Computed values

Au5 Ba1 (P6/mmm) was studied in r2SCAN, where its formation energy equals -0.49 eV/atom.
Within MACE-MPA-0 (machine-learned potential), B2 Nb1 O8 Ta1 (I-4m2) is found to have a bulk modulus of 238 GPa.